{"compound": "La6MgFe2", "space_group": "Immm", "method": "r2SCAN", "number of electrons in occupied 5d states per La atom": 2.4, "barycentre of the filled part of the La 5d band referenced to the Fermi energy [eV]": -1.21, "number of electrons in occupied 4f states per La atom": 0.1, "barycentre of the filled part of the La 4f band referenced to the Fermi energy [eV]": -0.87, "number of electrons in occupied 3d states per Fe atom": 6.7, "barycentre of the filled part of the Fe 3d band referenced to the Fermi energy [eV]": -2.38}